{"formula": "Sc2Se2Te", "sg": "R3m", "case": "sheet, 3 layers", "xc": "r2SCAN+rVV10", "remark": "doubtful", "ionization potential [eV]": 5.74}
{"formula": "thorium oxyselenide (100) surface", "sg": "P4/nmm, no. 129", "case": "4.0 Å film", "xc": "DFT (PBEsol)", "ionization potential [eV]": 6.04}